DFT results

At the DFT-PBEsol level, ordered YTa0.5Nb0.5O4 [P1, No. 1] shows an average bond length from Ta to its 7 closest atoms of 2.056 Å.